Computed values

Q: What does PBEsol give for rock-salt HfN (space group Fm-3m) (+2.4% uniaxial strain parallel to [111])?
A: The DOS within ~0.2 eV of EF is 0.303 states/eV per atom, the average Fermi velocity is 10.62 10⁵ m/s, the E_strained − E_unstrained is 6.305 meV per atom and the uniaxial stress σ (positive in tension) is 7.771 GPa.